Calculated properties

Task: estimate the r²SCAN result for monoclinic Ba$_{24}$IrO$_{24}$B$_8$P$_7$ (Cm).
Answer: volume per atom 23 A^3/atom

Task: estimate the HSE06 result for AuInSe2 (R-3m).
Answer: net spin moment 0.0 μB per atom

Q: What does r²SCAN+D4 give for the (10-10) surface of GeSi4Br2 (P-3m1)?
A: The surface energy is 0.8 J m⁻².

Q: What does G0W0 from r²SCAN give for Cs2TeF6 (Fm-3m)?
A: The theoretical E$_g$^G₀W₀ is 7.47 eV.

Q: What does r²SCAN give for monoclinic Ga$_5$In$_7$O$_{18}$ (Cm)?
A: The ΔE$_f$ is -1.9 eV per atom.

Q: What does r²SCAN give for hexagonal W$_3$TaLiSe$_2$S$_6$ (P6$_3$/mmc)?
A: The theoretical VBM–CBM gap is 1.0 eV.

Q: What does HSE06 give for Tl(OH)F2·H2O (Cm)?
A: The theoretical VBM–CBM gap is 3.9 eV.

Q: What does HSE06 give for cubic CrCuK$_2$F$_6$ (Fm$\bar{3}$m)?
A: The volume per atom is 14 A^3/atom.

Task: estimate the r²SCAN+rVV10 result for monoclinic WAlO$_4$(20$\bar{1}$) surface (C2/m) (against: TiO2).
Answer: semilocal ionisation potential IP = E$_{vac}$ − E$_V$ 6.98 eV and electron affinity (semilocal DFT) 5.57 eV

Task: estimate the r²SCAN result for Zn17Hf18N36 (P3m1).
Answer: net spin moment 0.0 μB per atom

Q: What does r²SCAN give for orthorhombic NbTi$_3$N$_4$(010) surface (Cmmm)?
A: The surface energy is 1.5 J m⁻².

Task: estimate the r²SCAN result for orthorhombic VTaB$_2$ (Pmc2$_1$).
Answer: ΔE$_f$ -0.9 eV per atom

Task: estimate the r²SCAN result for tetragonal RuSn$_2$SrBa$_3$O$_{10}$ (P4/nmm).
Answer: volume per atom 14 A^3/atom

Task: estimate the r²SCAN result for cubic CoSrAs (P2$_1$3).
Answer: ρ$_{calc}$ 5.28 g/cm3, formation energy ΔE$_{cp}$ relative to the most competing phases 246 meV atom⁻¹ and atomisation energy per atom 3.75 eV per atom

Task: estimate the r²SCAN result for TaSi2N4 (P63/mmc).
Answer: highest magnetic moment on any atom 0.28 μ_B, magnetization 0.00 T and E(lowest non-FM order) − E(FM) -46 meV per magnetic atom

Task: estimate the rev-vdW-DF2 result for Cs2Rb2PdTe2Cl2 (Cmmm).
Answer: volume per atom 35 A^3/atom